Computed values

crystal	symmetry	theory	result
BAl4Sb5	I-4	MACE-MPA-0 (machine-learned potential)	elastic tensor component C44 31.37 GPa; Poisson's ratio (Hill) 0.319; Vickers hardness (empirical model) 3.595 GPa; speed of sound (longitudinal, polycrystalline) 4.508 km s⁻¹; aggregate shear-wave velocity VS 2.325 km s⁻¹; elastic-constant Debye temperature TD 257.0 K
NaGeAs	No. 186	PET-OMat-S (machine-learned potential)	elastic tensor component C44 12.42 GPa; Poisson's ratio (Hill) 0.252; speed of sound (longitudinal, polycrystalline) 3.892 km s⁻¹; aggregate shear-wave velocity VS 2.240 km s⁻¹; elastic-constant Debye temperature TD 255.5 K